BaAuAl2Ge in I4mm
functional: LDA
energy of formation: -0.62 eV per atom

AsSBr in P21/m
functional: rVV10
energy of formation: -0.48 eV per atom

LuCuSe2 in R-3m
functional: HSE06
energy of formation: -1.33 eV per atom

ordered GaAs0.8Sb0.2 in R3m
functional: HSE06
energy of formation: -0.40 eV per atom

Ba2SrNa in P4mm
functional: HSE06
remark: doubtful: it includes the strain energy of another functional's geometry
energy of formation: 0.03 eV per atom

ordered Zn0.4Cd0.6S0.6Te0.4 in R3m
functional: PET-OMat-S (machine-learned potential)
energy of formation: -0.54 eV per atom

ScMnCuPt in F-43m
functional: MACE-MPA-0 (machine-learned potential)
energy of formation: -0.48 eV per atom

ordered Ba0.5Ca0.5Si2 in P-3m1
functional: LDA
energy of formation: -0.45 eV per atom

Pt3Se8 in R-3
functional: r2SCAN
energy of formation: -0.22 eV per atom

TaHfWMo in F-43m
functional: AM05
energy of formation: -0.01 eV per atom

ScAgNiSn in F-43m
functional: RPA@r2SCAN
energy of formation: -0.40 eV per atom

W2Re in Cmmm
functional: PET-OMat-S (machine-learned potential)
energy of formation: 0.06 eV per atom

ordered In0.5Al0.5P0.5Sb0.5 in R3m
functional: optB86b-vdW
remark: doubtful: it includes the strain energy of another functional's geometry
energy of formation: -0.15 eV per atom

Ga2AlPAs2 in Cm
functional: LDA
energy of formation: -0.42 eV per atom

MoNb5N6 in P-62m
functional: r2SCAN+D3(BJ)
energy of formation: -1.21 eV per atom

ordered CdS0.25Se0.5Te0.25 in R3m
functional: LDA
energy of formation: -0.50 eV per atom